First-principles data

HSE06 ΔSCF gives a Si atom (bonded to 3 O at 1.61 to 1.66 Å and 1 Si at 2.41 Å; 1.3 Å from the defect's centre; 3.6 Å into the amorphous SiO2 from the interface at the Si face (0001) of 4H-SiC) at an O vacancy (charge +2; 2.7 Å into the amorphous SiO2 from the interface at the Si face (0001) of 4H-SiC) in a stack of SiO2 on the polar faces of 4H-SiC (remark: atoms' shifts narrowly missed their lab check; one small model of the interface; the frozen core made Si's shifts 12% too large in test molecules; not converged with the cell's size) a core-level Si 2p binding-energy shift (relative to the same atom without the defect) of -0.18 eV. PBEsol ΔSCF on HSE06 geometries predicts that a Si atom (bonded to 1 O at 1.68 Å and 3 Si at 2.33 to 2.44 Å; bonded to the added O; 0.9 Å into the Si from the interface) at a Si dangling bond (backed by three Si, a model of the Pb1 centre) with added O (charge +1; 0.5 Å into the Si from the interface) in a stack of Si4O5N2/Si(001) (remark: atoms' shifts narrowly missed their lab check; one small model of the interface; the frozen core made Si's shifts 12% too large in test molecules) has a core-level Si 2p binding-energy shift (relative to the mean line inside the Si without the defect) of 1.30 eV, an initial-state part of the Si 2p shift (relative to the mean line inside the Si without the defect) of 0.98 eV and a final-state (screening) part of the Si 2p shift (relative to the mean line inside the Si without the defect) of 0.32 eV.